Within r2SCAN, Al$_2$Au$_6$Ti (Fmmm, no. 69) is found to have a volume of 16.5 Å³ per atom. Pt$_2$Pd$_6$Ni (C2/m, no. 12) was studied in r2SCAN, where its states at Fermi level with spin-orbit coupling equals 1.12 per eV per atom. Within r2SCAN, Au$_4$CuMg$_3$ (P4/mmm, no. 123) is found to have a permittivity at 633 nm (ε1) of -25 and a permittivity at 633 nm (ε2) of 12. Within r2SCAN, Au5Zn3In (P63/mcm) is found to have a field gradient Vzz (Zn) of 3.54 ×10²¹ V/m², a field gradient's asymmetry (Zn) of 0.41, a quadrupole coupling size (Zn) of 10.4 MHz and a highest NQR line (Zn) of 3.04 MHz. YSeO$_3$Cl (Pnma, no. 62) was studied in r2SCAN, where its mean Bader basin volume (Y) equals 12.7 Å³, its mean Bader basin volume (Se) equals 16.5 Å³, its mean Bader basin volume (Cl) equals 33.8 Å³ and its mean Bader basin volume (O) equals 16.1 Å³. BiCuCr2O8 (I-4m2) was studied in r2SCAN+U, where its formation energy equals -1.43 eV per atom. Within r2SCAN, Co$_3$CrSc$_2$ (P6$_3$/mmc, no. 194) is found to have an elastic constant (C11) of 215 GPa, an elastic constant (C12) of 110 GPa, an elastic constant (C13) of 58.7 GPa, an elastic constant (C33) of 148 GPa and an elastic constant (C44) of 14.2 GPa. Zn$_2$Pd$_2$Ba (Fddd, no. 70) was studied in r2SCAN, where its plasma frequency equals 3.41 eV, its rms Fermi velocity equals 4.97 ×10⁵ m/s, its resistivity times mean free path equals 23.1 ×10⁻¹⁶ Ω m², its lowest plasma frequency equals 2.63 eV, its highest plasma frequency equals 4.52 eV and its resistivity times mean free path along best axis equals 14.2 ×10⁻¹⁶ Ω m². Hf$_3$Cd$_3$AgF$_{20}$ (P6$_3$/m, no. 176) was studied in r2SCAN, where its electron mass (along c) equals 0.37 m_e. Within r2SCAN, Pd5Pt6Sb (Immm) is found to have an electrons per atom (filled shells, Pd 4d) of 9.3, a band centre from the Fermi level (filled shells, Pd 4d) of -2.76 eV, an electrons per atom (filled shells, Pt 5d) of 9.0, a band centre from the Fermi level (filled shells, Pt 5d) of -3.10 eV, an electrons per atom (filled shells, Sb 5s) of 1.5 and a band centre from the Fermi level (filled shells, Sb 5s) of -10.66 eV. Within r2SCAN+rVV10, C$_{16}$H$_{15}$ClN$_2$OS (P$\bar{1}$, no. 2) is found to have a hole mass (at 14° from [101]) of 13 m_e and a hole mass (at 5° from [11−1]) of 36 m_e. Within r2SCAN, the Mössbauer signal from 193Ir nuclei in IrTiZr (Pnma, no. 62) is found to have an isomer shift against Ir metal (Ir) of 2.58 mm/s.